First-principles data

According to DFT-r2SCAN, SrWN3 [P1] (remark: signs depend on the cell's orientation) has a second-order non-linear optical coefficient d13 of -44.2 pm/V, a second-order non-linear optical coefficient d33 of -43.7 pm/V, a second-order non-linear optical coefficient d31 of -42.5 pm/V, a second-order non-linear optical coefficient d14 of -24.2 pm/V, a second-order non-linear optical coefficient d32 of 23.8 pm/V and a second-order non-linear optical coefficient d12 of -15.3 pm/V. According to r²SCAN+U, monoclinic BiFeO3 (bismuth iron oxide) [C2/c] has an rms displacement u_rms of Bi along [100] at T = 298 K of 0.089 Å, an rms displacement u_rms of Bi along [010] at T = 298 K of 0.080 Å, an rms displacement of Bi along c at 298 K of 0.084 Å, an rms displacement u_rms of Fe along [100] at T = 298 K of 0.071 Å, an rms displacement u_rms of Fe along [010] at T = 298 K of 0.072 Å and an rms displacement of Fe along c at 298 K of 0.069 Å.